{"compound": "amorphous InGaZnO4 of low density (5.24 g/cm³)", "system": "In atom (bonded to 6 O; 3.85 Å from the defect) at an O vacancy holding two H (charge +2; as one H on metal and a hydroxyl; the missing O was bonded to 2 Ga and 1 Zn; nearest metals Ga at 1.8 Å, Zn at 2.0 Å, Ga at 2.7 Å, Zn at 3.1 Å and Zn at 3.6 Å)", "method": "DFT-r2SCAN", "remark": "not checked against measurements; a learned potential made the glass; without the cell's charged background, about 0.2 eV higher per unit of positive charge; with the core hole its sign may differ", "In 1s XPS binding energy shift (initial-state approximation) referenced to the mean of all In sites in the defect-free film [eV]": 0.01, "initial-state chemical shift of the In 1s XPS binding energy from the same atom's defect-free value [eV]": 0.11}
{"compound": "amorphous InGaZnO_x (In/Ga/Zn molar ratio 5/1/3)", "system": "In atom (bonded to 5 O; 2.80 Å from the defect) at interstitial H (charge -1; as a hydroxyl; nearest metals Zn at 2.4 Å, Ga at 2.5 Å, In at 2.6 Å, In at 2.7 Å and In at 2.8 Å)", "method": "DFT-r2SCAN", "remark": "not checked against measurements; a learned potential made the glass; metals trap two of the electrons, and in HSE06 such forms are almost never as stable as charge +1; without the cell's charged background, about 0.2 eV higher per unit of positive charge; with the core hole its sign may differ", "In 1s XPS binding energy shift (initial-state approximation) referenced to the mean of all In sites in the defect-free film [eV]": -0.11, "initial-state chemical shift of the In 1s XPS binding energy from the same atom's defect-free value [eV]": -0.08}